Computed values

* Ho2O2Se (I4/mmm): DFT (r2SCAN) mass per unit volume 8.49 g/cm3, decomposition energy (negative if stable) 40 meV per atom
* MnNi3Ge2 (P21/m), double counting: fixed, bands: r2scan, kelvin: 600: r²SCAN+DMFT at 600 K with a fixed double counting, paramagnetic DMFT spectral gap in the paramagnetic state 0.0 eV, long-time local moment from DMFT 3.07 μ_B, maximum root-mean-square z component of the instantaneous local moment in DMFT 3.34 μ_B
* PrMgGa (P-62m): DFT (r2SCAN) formation energy per atom -0.6 eV/atom
* Ba3FeO5 (Pnma): hybrid DFT (HSE06) calculated minimum direct band gap 1.84 eV, mass per unit volume 5.74 g/cm3, decomposition energy (negative if stable) 16 meV per atom
* CaAlSiN3 (Cc): DFT (r2SCAN) mass per unit volume 3.25 g/cm3, decomposition energy (negative if stable) -17 meV per atom, cohesive energy per atom 5.64 eV/atom; vs measured: CaAlSiN3 (Cmc21): density 3.26 g/cm³ (Eu2+-activated phosphor)
* Co2VAl (Fm-3m): r²SCAN+DMFT at 600 K with a fixed double counting, paramagnetic DMFT spectral gap in the paramagnetic state 0.0 eV, maximum root-mean-square z component of the instantaneous local moment in DMFT 1.79 μ_B, largest long-time local moment (z component, paramagnetic DMFT) 0.50 μ_B
* Cu3ScO6 (Cmmm): r²SCAN+U shear modulus μ 79 GPa, Young modulus 208 GPa
* SrCu3Mn4O12 (Im-3): hybrid DFT (HSE06) volume per atom 9 Å³/atom
* inverse perovskite Eu3SnO: DFT (r2SCAN) mass per unit volume 7.82 g/cm3, decomposition energy (negative if stable) -83 meV per atom, cohesive energy per atom 4.27 eV/atom, density of states at the Fermi level 0.46 per eV per atom
* BaLa2Co (P-3m1): DFT (r2SCAN) volume per atom 37 Å³/atom
* Zr4Co4Si7 (I4/mmm): DFT (r2SCAN) bulk modulus B 188 GPa
* Th2NiZnGe2 (Pmm2): DFT (r2SCAN) volume per atom 21 Å³/atom
* SrLa2Al2O7 (Cmmm): hybrid DFT (HSE06) formation energy per atom -3.3 eV/atom
* W3Mn3C (Fd-3m): DFT (r2SCAN) mass per unit volume 13.54 g/cm3, decomposition energy (negative if stable) 68 meV per atom, cohesive energy per atom 5.87 eV/atom, density of states at the Fermi level 0.41 per eV per atom
* NbMn2 (P63/mmc), (10-10) surface: DFT (r2SCAN) specific surface energy 2.2 J/m²
* HfCd (P4/nmm): optB86b-vdW Hf-d PDOS at E_F 0.89 per eV per Hf atom